At the G0W0+BSE level, Si<sub>2</sub>Ge<sub>2</sub>N<sub>4</sub>SO [Cm, No. 8] (2 + 2 superlattice) shows a n<sub>BSE</sub>(589 nm) of 2.044.